Computed values

compound  symmetry  system  functional  remark  result
aqueous conversion of [Ru(CH3N5)2(OH)2(H2O)2]⁺ (octahedral, doublet, ligand bound by 2 ring N, protonated at ring N ×2) to [Ru(CH2N5)(CH3N5)(OH)(H2O)3]⁺ (octahedral, doublet, ligand bound by 2 ring N, protonated at ring N)  -  balanced by liquid water; ligand, in any protonation state: 5-aminotetrazolate  r2SCAN-D4/SMD//B3LYP-D4 with no outer waters  not checked against measurements  standard Gibbs energy change at 25 °C 26.9 kJ/mol
CoCp(CO)2 adsorbed on bare Ir(111)  -  coverage 0.98 per nm², reacted: split into CoC5H5 (on Ir) and 2 × CO (on Ir), 2 Co-C bonds opened  r2SCAN+rVV10  this method missed its lab check; other products may be lower  reactive adsorption energy from the gas (negative if exothermic) -4.48 eV
one excess K atom in methyl-terminated silicate glass (SiCOH) having 2 methyl groups per 3 Si atoms  -  charge +1, mean over cells  RPA on r2SCAN's orbitals  not checked against measurements; the glass is a bond-switching model; from 1 of 4 cells  change from r2SCAN in the barrier to migrate 10 Å from its lowest site 0.00 eV
Si2N2O  Cmc21  Cu on Si's site, charge 0, spin 3/2, about C1 symmetry, nucleus: Cu with 1 O at 1.81 Å and 3 N at 1.87 to 1.89 Å, part of the defect and with the most spin  DD-PBE0 on HSE06 geometries  transition-metal guests' couplings missed their lab check; the orbital term is left out, and may be large  axial ⁶³Cu hyperfine coupling b (A∥ = a + 2b) 35.4 MHz
the CsCl-type RuAl(110) / 7 atomic planes of Ta-terminated rock-salt TaN(111) / CsCl-type RuAl(110) junction  -  listed from the bottom up, matched at 8:12:8 surface cells, strained by up to 3%, each crystal's close-packed rows turned from the last one's by 7° then 7°  PBEsol  the same calculation in r2SCAN missed its lab check; an idealized interface  work of adhesion (between the TaN and the upper RuAl) 5.31 J/m²
gaseous BCl(OtBu)  -  name: (tert-butoxo)chloroboron  ωB97M-V//ωB97X-D3(BJ)  -  change in the cation's energy on relaxing from the neutral's geometry -1.82 eV; change in the anion's energy on relaxing from the neutral's geometry (the anion is in loosely held pieces) -1.00 eV
NiSi(111), Ni/Si-terminated: cyclo[CH(SiH)CHCHCHCH]* → cyclo[CH(Si)CHCHCHCH]* + H*  -  -  rev-vdW-DF2  the saddle is mainly another motion than the bond's breaking  Si-H distance in the transition state (breaking bond) 1.57 Å; magnitude of the transition state's imaginary frequency (rigid slab) 73 cm-1; net Bader charge on the adsorbate in the transition state -1.08 e; zero-point correction to the forward barrier -0.05 eV
two-atom system of uncharged Nb and Lu in free space  -  lowest electronic state found, spin-unrestricted  scalar-relativistic MP2  less sure, as one determinant describes the pair poorly; unlike r2SCAN's  net number of unpaired spins (2.2 Å apart) 6
diamond cubic Si  -  interstitial hydrogen adjacent to a substitutional platinum dopant, charge 0, spin 1/2, about Cs symmetry, nucleus: Si with 3 Si at 2.35 to 2.37 Å and 1 Pt at 2.38 Å, 2.38 Å from the atom with the most spin  DD-PBE0 on HSE06 geometries  the isotropic part lacks core polarization  isotropic ²⁹Si hyperfine coupling a 14.5 MHz; axial ²⁹Si hyperfine coupling b (A∥ = a + 2b) -0.51 MHz
near-interfacial V_O in an amorphous HfO2/In3GaZn2O8 bilayer, both layers amorphous  -  0.4 Å into the amorphous HfO2 from interface 1, at a site bonded to 2 Hf + 1 In + 1 Zn  HSE06  one site in one model  net spin moment (charge state +1) 1 μB; shortest distance across the vacancy, Zn-In (charge state +1) 3.02 Å; largest Hirshfeld spin of one atom, on In (charge state +1) 0.32 μB
Cr_Se in free-standing monolayer 2H-MoSe2  -  -  r2SCAN+rVV10 + SOC  such values missed their lab check  transition level above valence band (+1/0) 0.08 eV; transition level below conduction band (+1/0) 1.38 eV; transition level relative to the vacuum level (+1/0) -5.40 eV; transition level above valence band (0/-1) 0.95 eV; transition level below conduction band (0/-1) 0.51 eV; transition level relative to the vacuum level (0/-1) -4.53 eV
Ca/Hf co-doped rocksalt GaN with 8.33% Ca and 8.33% Hf on the cation sites  -  stress-free, one quasi-random Ga40Ca4Hf4N48 cell  HSE06 on r2SCAN+rVV10 geometries  not checked against measurements  highest filled level relative to the wurtzite phase's (aligned at the anions) 0.13 eV; lowest empty level relative to the wurtzite phase's (aligned at the anions) -0.15 eV